MgIn5Te8 [C2] by r2SCAN+rVV10 => modulus of elasticity in shear 5.8 GPa, Young's modulus (Y) 16.0 GPa
monoclinic Ag4ZnPd3O8 [C2/m, no. 12] by DFT (r2SCAN) => modulus of elasticity in shear 28.1 GPa, Young's modulus (Y) 78.9 GPa, elastic anisotropy index Aᵁ 4.4
tetragonal Sr2Ag3In4Sn [P-4m2, no. 115] by DFT (r2SCAN) => modulus of elasticity in shear 13.5 GPa, Young's modulus (Y) 37.1 GPa, elastic anisotropy index Aᵁ 1.4
tetragonal La2NiSb4 [P-4m2, no. 115] by r2SCAN+rVV10 => modulus of elasticity in shear 25.8 GPa, Young's modulus (Y) 69.0 GPa, Poisson's coefficient ν 0.34, elastic anisotropy index Aᵁ 2.0